First-principles data

HgxMg1−xSe (x = 0.25)/HgxCd1−xSe (x = 0.25) heterostructure, coherently strained to (001)-oriented InP; HSE06 with spin–orbit coupling; CBO (Hg0.25Cd0.75Se − Hg0.25Mg0.75Se): -0.780 eV; VBO (Hg0.25Mg0.75Se − Hg0.25Cd0.75Se): -0.544 eV; calculated bandgap of Hg0.25Mg0.75Se: 2.165 eV; calculated bandgap of Hg0.25Cd0.75Se: 0.841 eV
β-AlxIn1−xGaO3 (x = 0.75)/β-(AlxGa1−x)2O3 (x = 0.625) heterostructure, coherently strained to (010)-oriented β-Ga2O3; a dielectric-dependent hybrid with spin–orbit coupling; CBO (β-Al1.25Ga0.75O3 − β-Al0.75In0.25GaO3): 0.772 eV; calculated bandgap of β-Al0.75In0.25GaO3: 5.541 eV; calculated bandgap of β-Al1.25Ga0.75O3: 6.367 eV
Hg0.25Zn0.75S0.6875Se0.1875Te0.125/Ge on Ge(110); HSE06 with spin–orbit coupling (remark: this method failed a lab check: barrier for electrons); CBO (Ge − Hg0.25Zn0.75S0.6875Se0.1875Te0.125): 0.240 eV
AlAs1−xPx (x = 0.4375)/GaAs1−xPx (x = 0.8125) heterostructure, coherently strained to (001)-oriented GaP; HSE06 with spin–orbit coupling; CBO (GaAs0.1875P0.8125 − AlAs0.5625P0.4375): 0.552 eV; VBO (AlAs0.5625P0.4375 − GaAs0.1875P0.8125): -0.315 eV; calculated bandgap of AlAs0.5625P0.4375: 1.806 eV; calculated bandgap of GaAs0.1875P0.8125: 2.042 eV
CdSe0.1875Te0.8125/MgS0.0625Te0.9375 on MgS0.0625Te0.9375(110); HSE06 with spin–orbit coupling; CBO (MgS0.0625Te0.9375 − CdSe0.1875Te0.8125): 1.063 eV; VBO (CdSe0.1875Te0.8125 − MgS0.0625Te0.9375): 0.666 eV; calculated bandgap of CdSe0.1875Te0.8125: 1.173 eV; calculated bandgap of MgS0.0625Te0.9375: 2.902 eV
β-(AlxGa1−x)2O3 (x = 0.125)/β-Ga2O3 heterostructure, coherently strained to (001)-oriented β-AlGaO3; a dielectric-dependent hybrid with spin–orbit coupling; CBO (β-Ga2O3 − β-Al0.25Ga1.75O3): -0.199 eV; calculated bandgap of β-Al0.25Ga1.75O3: 5.453 eV; calculated bandgap of β-Ga2O3: 5.256 eV
K0.5Ag0.5Ta0.75Sb0.25O3/La0.5Bi0.5Ga0.75Sc0.25O3 heterostructure, coherently strained to (001)-oriented SrTiO3; a dielectric-dependent hybrid with spin–orbit coupling (remark: this method failed a lab check: barrier for electrons); CBO (La0.5Bi0.5Ga0.75Sc0.25O3 − K0.5Ag0.5Ta0.75Sb0.25O3): 0.797 eV
Si1−xGex (x = 0.75)/Si1−xGex (x = 0.5) heterostructure, coherently strained to (001)-oriented Si0.625Ge0.375; HSE06 with spin–orbit coupling; CBO (Si0.5Ge0.5 − Si0.25Ge0.75): -0.091 eV; VBO (Si0.25Ge0.75 − Si0.5Ge0.5): 0.266 eV; calculated bandgap of Si0.25Ge0.75: 0.790 eV; calculated bandgap of Si0.5Ge0.5: 0.965 eV
AlxGa1−xAs (x = 0.125)/In0.125Ga0.875As0.625P0.375 heterostructure, coherently strained to (001)-oriented Al0.125Ga0.875As; HSE06 with spin–orbit coupling; CBO (In0.125Ga0.875As0.625P0.375 − Al0.125Ga0.875As): 0.001 eV; VBO (Al0.125Ga0.875As − In0.125Ga0.875As0.625P0.375): 0.044 eV; calculated bandgap of Al0.125Ga0.875As: 1.436 eV; calculated bandgap of In0.125Ga0.875As0.625P0.375: 1.481 eV
ZnSe1−xTex (x = 0.125)/HgxMg1−xS (x = 0.25) heterostructure, coherently strained to (001)-oriented InP; HSE06 with spin–orbit coupling; CBO (Hg0.25Mg0.75S − ZnSe0.875Te0.125): -0.191 eV; VBO (ZnSe0.875Te0.125 − Hg0.25Mg0.75S): 1.078 eV; calculated bandgap of ZnSe0.875Te0.125: 1.868 eV; calculated bandgap of Hg0.25Mg0.75S: 2.755 eV
KNbxSb1−xO3 (x = 0.75)/SrHfO3 heterostructure, coherently strained to (001)-oriented PrScO3; a dielectric-dependent hybrid with spin–orbit coupling (remark: this method failed a lab check: barrier for electrons); CBO (SrHfO3 − KNb0.75Sb0.25O3): 3.005 eV
GaAs1−xPx (x = 0.625)/InxGa1−xAs (x = 0.4375) heterostructure, coherently strained to (110)-oriented GaAs; HSE06 with spin–orbit coupling; CBO (In0.4375Ga0.5625As − GaAs0.375P0.625): -0.472 eV; VBO (GaAs0.375P0.625 − In0.4375Ga0.5625As): -0.414 eV; calculated bandgap of GaAs0.375P0.625: 1.691 eV; calculated bandgap of In0.4375Ga0.5625As: 0.804 eV
Si1−xGex (x = 0.90625)/Si1−xSnx (x = 0.0625) heterostructure, coherently strained to (110)-oriented Si; HSE06 with spin–orbit coupling; CBO (Si0.9375Sn0.0625 − Si0.09375Ge0.90625): -0.192 eV; VBO (Si0.09375Ge0.90625 − Si0.9375Sn0.0625): 0.707 eV; calculated bandgap of Si0.09375Ge0.90625: 0.263 eV; calculated bandgap of Si0.9375Sn0.0625: 0.778 eV
InxGa1−xSb (x = 0.75)/In0.6875Al0.25Ga0.0625Sb heterostructure, coherently strained to (001)-oriented In0.8125Al0.1875Sb; HSE06 with spin–orbit coupling (remark: a layer has next to no gap); CBO (In0.6875Al0.25Ga0.0625Sb − In0.75Ga0.25Sb): 0.301 eV; VBO (In0.75Ga0.25Sb − In0.6875Al0.25Ga0.0625Sb): 0.120 eV; calculated bandgap of In0.75Ga0.25Sb: 0.015 eV; calculated bandgap of In0.6875Al0.25Ga0.0625Sb: 0.436 eV
GaAs0.5P0.5/GaP on GaP(110); HSE06 with spin–orbit coupling; CBO (GaP − GaAs0.5P0.5): 0.122 eV; VBO (GaAs0.5P0.5 − GaP): 0.420 eV; calculated bandgap of GaAs0.5P0.5: 1.676 eV; calculated bandgap of GaP: 2.218 eV
In0.1875Ga0.8125As0.625P0.375/In0.375Ga0.625As0.75P0.25 heterostructure, coherently strained to (001)-oriented GaAs; HSE06 with spin–orbit coupling; CBO (In0.375Ga0.625As0.75P0.25 − In0.1875Ga0.8125As0.625P0.375): -0.205 eV; VBO (In0.1875Ga0.8125As0.625P0.375 − In0.375Ga0.625As0.75P0.25): -0.158 eV; calculated bandgap of In0.1875Ga0.8125As0.625P0.375: 1.461 eV; calculated bandgap of In0.375Ga0.625As0.75P0.25: 1.098 eV